Calculated properties

[DFT (r2SCAN)] low-density non-crystalline InGaZnO4 (mass density 5.53 g/cm³), In atom (bonded to 5 O at 2.05 to 2.39 Å), undefected host, quenched structure no. 4 (remark: such values missed their lab check, which had only other elements; a learned potential made the glass): ¹¹⁵In NMR quadrupolar coupling parameter C_Q = 226 MHz, η (EFG) = 0.47